Computed values

According to r²SCAN, hexagonal Ru₂DyB (P6₂22) has a calculated density of 10.19 g/cm3, an energy relative to competing phases of 209 meV per atom and a total density of states (TDOS) at E_F of 0.68 per eV per atom.